Task: estimate the r²SCAN result for Be solute atom at the Σ3 (111) symmetric tilt grain boundary about [1-10] in fcc Cu (substituting for Cu 2.1 Å from the boundary plane, one solute atom per 0.66 nm²) (remark: this method missed its lab check).
Answer: solute binding energy relative to a substitutional site in bulk Cu, negative if bound 0.01 eV

Q: What does r²SCAN give for Ga at the Cu(111)/β-Si3N4(0001) coincidence interface (substituting on the most open Cu site, one solute atom per 0.50 nm², matched at 9:1 surface cells, rotated by 0°, Si3N4 strained by -0.3% and -0.3%) (remark: not checked against measurements; an idealized interface, with no sites tried inside the Si3N4)?
A: The solute binding energy relative to a substitutional site in bulk Cu, negative if bound is -0.15 eV.

Task: estimate the r²SCAN result for Nb at the coincidence interface of Cu(111) with Ti-terminated TiN(111) (one solute atom per 0.66 nm², matched at 4:3 surface cells, rotated by 30°, TiN strained by -2.4% and -2.4%) (remark: not checked against measurements; an idealized interface, with no sites tried inside the TiN).
Answer: segregation energy at the preferred site with respect to the substitutional position in bulk Cu (negative = exothermic) -0.63 eV

Task: estimate the RPBE result for interfacial W at coincident Cu(111)/3C-SiC(-1-1-1) (C-terminated) (one solute atom per 0.72 nm², matched at 13:9 surface cells, rotated by 13.9°, SiC strained by -1.4% and -1.4%) (remark: not checked against measurements; an idealized interface, with no sites tried inside the SiC).
Answer: segregation energy at the preferred site with respect to the substitutional position in bulk Cu (negative = exothermic) -0.79 eV